crystal, symmetry, system, theory, remark, result
Rh3CuGa4, #12, "Mn(Rh) (12-fold site), 1 out of 12", r2SCAN meta-GGA, -, "cell parameter a 5.742 Å; lattice parameter b 5.741 Å; lattice constant c 7.214 Å; ⟨d_NN⟩ (dopant site, 12-fold coordination) 2.717 Å; relative change in volume per atom 0.254 %"
CoPt3(1 1 1), #221, 4.4 Å thick film, r2SCAN meta-GGA, doubtful, surface energy γ 1.80 J/m2
Al8C3N4, #166, "Ag(Al) (next to 3 C), 1 out of 24", HSE06 hybrid DFT, -, energy of substitution 6.19 eV
Pd2NiAg3Sn2, #6, -, HSE03, -, electronic DOS in a window of about ±0.4 eV centered on the Fermi energy 0.356 states/eV per atom
Mn2CoO6, -, "neutral Vac(O) (next to 1 Co and 2 Mn) in a sheet, 27-atom simulation cell", r2SCAN+rVV10, not the ground state; doubtful, E_vac − E_VBM 7.45 eV
CaZnAsCl, #166, "two-dimensional structure, 1L nanosheet", DFT-LDA, -, cleaving energy 0.25 J/m2
Ti3TaMo8, #71, "Cr(Mo) (next to 9 Mo, 2 Ta and 3 Ti), 1 out of 24", r2SCAN meta-GGA, -, energy of substitution 0.72 eV
LaNi2SbN, Cmcm, "(100) surface, 7.5 Å film", DFT (PBEsol), -, surface energy γ 1.28 J/m2
Pd13Sn2, #2, -, mBEEF, doubtful: it includes the strain energy of another functional's geometry, formation enthalpy -0.32 eV/atom
Mg2La3Pt2AuIn, #38, -, DFT (PBEsol), -, electronic DOS in a window of about ±0.2 eV centered on the Fermi energy 0.695 states/eV per atom
SrLa2InN, P2/m, "Ge substituting for In, 1 in 6", PET-OMAD-S (machine-learned potential), -, energy of substitution -0.26 eV
InGaSeTe, -, "Pb(In) in a sheet, 1 out of 9", HSE06 hybrid DFT, doubtful, total spin moment per cell 1 Bohr magnetons
Au2In6Sn, #164, -, HSE06 hybrid DFT, doubtful: it includes the strain energy of another functional's geometry, formation enthalpy -0.15 eV/atom
Ag2TeI4, I4/m, -, DFT (PBEsol), -, calculated E_g 1.46 eV
Ag7Cu, Cmmm, -, EAM (force field), -, lowest q = 0 optical phonon frequency ν_opt (minus sign if imaginary) 64.95 cm^-1
Hf3Sn2Se5Te5, P1, -, vdW-DF3-opt2, -, electronic DOS in a window of about ±0.4 eV centered on the Fermi energy 0.252 states/eV per atom
Pt2Pd2Ni5(1 0 0), #12, 5.2 Å thick film, HSE06 hybrid DFT, -, calculated E_g 0.00 eV
ReFeP, Pnma, -, DFT (PBEsol), -, bulk modulus K 318 GPa
ZnGa2Po4, I-42m, -, PET-MAD-S 1.6 (machine-learned potential), -, shear modulus (VRH average) 17.75 GPa; E_Hill 45.08 GPa; C11 49.19 GPa; C12 27.51 GPa; C13 24.08 GPa; C33 44.70 GPa
VCu2, #63, -, DFT (PBEsol), -, V/N 12.0 Å^3/atom
Ir2PdGa3(1 1 0), #123, 10.3 Å thick film, HISS, -, calculated E_g 0.00 eV
Y2PdSe, #166, "Cl(Se), 1 out of 7", MS1, doubtful: it includes the strain energy of another functional's geometry, energy of substitution 0.34 eV
Ru2Ni3CuAl6, P4mm, "neutral Ru vacancy (site 2 of 2), 48-atom cell", r2SCAN meta-GGA, -, electronic DOS in a window of about ±0.4 eV centered on the Fermi energy 0.372 states/eV per atom
Pd3Bi(1 0 0), #51, 21.1 Å thick film, HSE12, -, workfunction 4.54 eV
MgYAlGe2(11-20), #156, 6.4 Å thick film, HISS, -, calculated E_g 0.26 eV
TiMnRuAl, F-43m, -, DFT (PBEsol), -, Θ_D (elastic) 493.1 K
KCuTe, -, "slab cut parallel to the (11-20) plane, ca. 11 Å thick, in the ordered crystal's own setting, outermost K sites occupied by Rb", HSE06 hybrid DFT, -, E_vac − E_VBM 4.16 eV
rock-salt ScSe, #225, "Cl(Se), 1 out of 16", HSE06 hybrid DFT, doubtful: it includes the strain energy of another functional's geometry, energy of substitution 1.34 eV
Pb2HgS3(1 0 0), #12, 6.0 Å thick film, DFT (PBEsol), -, electron affinity (EA) 4.20 eV
Hf2MoZn2, Cmmm, -, DFT (PBEsol), -, lowest q = 0 optical phonon frequency ν_opt (minus sign if imaginary) 24.36 cm^-1
MgBi2O6, P42/mnm, "F substituting for O (site 1 of 2), 1 in 24", r2SCAN meta-GGA, -, energy of substitution -1.95 eV
ordered Cd0.6Zn0.4S(1 0 0), #5, 13.4 Å thick film, DFT (PBEsol), -, E_vac − E_VBM 6.05 eV